Crystal, Symmetry, Functional, Calculated energy gap [eV]
Y2Rh4Sn3, Cmce, r²SCAN, 0.00